Simulation summary

| Crystal | Space group | Case | Method | Remark | ΔE_sub [eV] |
|---|---|---|---|---|---|
| InGa2As3 | Cm | Te substituting for As (next to 4 Ga), under +0.8% of biaxial strain in the (10-10) plane ({211} on the underlying cubic axes), 1 in 12 | DFT (PBEsol) | doubtful | 0.40 |
| Os2CsO6 | I41/amd, No. 141 | Cl_O center, 1 in 24 | DFT (PBE) | doubtful: it includes the strain energy of another functional's geometry | 1.25 |
| ordered Hf0.5Ti0.5O2 | P21212, No. 18 | Ga_Ti center, 1 in 4 | optB88-vdW | doubtful: it includes the strain energy of another functional's geometry | 6.00 |
| Ga5AlAs6 | R3 | O substituting for As (site 4 of 4), 1 in 12 | WC | doubtful: it includes the strain energy of another functional's geometry | -1.21 |
| BiSbSe2Te | - | I_Te center in a sheet, 1 in 7 | r2SCAN+D3(BJ)-ATM | doubtful: it includes the strain energy of another functional's geometry | 0.06 |
| Pb2Mg | P-6m2, No. 187 | Bi_Pb center (next to 6 Mg and 6 Pb), 1 in 16 | DFT-LDA | - | 0.11 |
| ordered In0.5Ga0.5P0.5As0.5 | P-4m2, No. 115 | Pb_Ga center, under +1.5% of biaxial strain in the (001) plane (on the ordered crystal's own axes), 1 in 8 | DFT (PBE) | doubtful: it includes the strain energy of another functional's geometry | 1.57 |
| ordered Si0.5Ge0.5 | P-1, No. 2 | Co_Si center (next to 1 Ge and 3 Si), 1 in 16 | DFT (PBEsol) | - | 1.36 |
| WN | P3m1 | C substituting for N, under +1.2% of biaxial strain in the (0001) plane, 1 in 18 | DFT (PBE) | - | -0.70 |
| TiZr2N3 | P-3m1, No. 164 | Hf_Zr center, 1 in 8 | SevenNet-0 (machine-learned potential) | - | -0.33 |
| L21 Co2FeGe | - | Au_Co center, 1 in 16 | DFT (PBE) | - | 1.97 |
| zinc-blende AlAs | F-43m | Zn substituting for Al, 1 in 16 | DFT (PBE) | doubtful | 1.18 |
| TaTiSi2 | Immm, No. 71 | Al_Si center, under +1% of biaxial strain in the (010) plane (on the ordered crystal's own axes), 1 in 16 | DFT (PBE) | doubtful | 0.20 |
| ordered Si0.5Ge2.5N4 | Pm, No. 6 | Sb_Ge center (site 3 of 5), 1 in 10 | DFT (PBE) | doubtful: it includes the strain energy of another functional's geometry | 4.05 |
| MoTaSe4 | P-6m2, No. 187 | vanadium on the Mo site, under -0.75% of biaxial strain in the (0001) plane, 1 in 4 | PET-OMAD-S (machine-learned potential) | doubtful: it includes the strain energy of another functional's geometry | -0.19 |
| RuWO4 | Cmmm, No. 65 | F_O center (next to 2 Ru and 1 W), under -2% of biaxial strain in the (010) plane ({110} on the underlying tetragonal axes), 1 in 16 | DFT (PBEsol) | doubtful: it includes the strain energy of another functional's geometry | 0.31 |
| ZnCu | R-3m, No. 166 | Mg_Zn center, 1 in 16 | PET-OMat-S (machine-learned potential) | - | 0.07 |
| ordered Sn0.75Si0.25C | P-43m, No. 215 | Ga_Sn center, 1 in 12 | AM05 | doubtful: it includes the strain energy of another functional's geometry | 0.16 |
| AlGaMgO4 | R3m | Ge substituting for Al, 1 in 4 | r2SCAN+rVV10 | doubtful: it includes the strain energy of another functional's geometry | 5.01 |
| ordered Ga0.75Al0.25As | P-4m2, No. 115 | Hg_Ga center (site 2 of 2), under +1% of biaxial strain in the (001) plane, 1 in 12 | PBE+D3(BJ) | doubtful: it includes the strain energy of another functional's geometry | 1.54 |
| BiTaS4 | P-6m2 | Ge substituting for Bi, 1 in 4 | MACE-MPA-0 (machine-learned potential) | doubtful: it includes the strain energy of another functional's geometry | -0.27 |
| SrPt2 | Fd-3m | Y substituting for Sr, 1 in 8 | rev-vdW-DF2 | doubtful: it includes the strain energy of another functional's geometry | -0.59 |
| SnGe2 | P3m1, No. 156 | In_Ge center (next to 4 Ge), 1 in 16 | PET-OMAD-S (machine-learned potential) | - | 0.19 |
| ordered InP0.75As0.25 | P1, No. 1 | Cd_In center (site 1 of 4), 1 in 16 | r2SCAN+rVV10 | doubtful: it includes the strain energy of another functional's geometry | 1.08 |